Computed values

ZnBeGe2N4 (Pmn21, no. 31) was studied in derived from a search for surface states (r²SCAN), where its share of the crystal's semilocal gap that the face keeps equals 95 %.